First-principles data

With DFT (PBE), we obtain for a sheet of Pb3Bi5SbTe12 (remark: doubtful: it includes the strain energy of another functional's geometry) an alloy formation energy referenced to the corresponding PbBi2Te4 and PbSb2Te4 sheets of -0.191 meV per atom. Calculations on a nanosheet of Pb3Bi2Sb4Te12 with MACE-MPA-0 (machine-learned potential) (remark: doubtful: the cell and its end members may not have kept one structure) yield an alloy formation energy referenced to the corresponding PbBi2Te4 and PbSb2Te4 sheets of -1.237 meV per atom.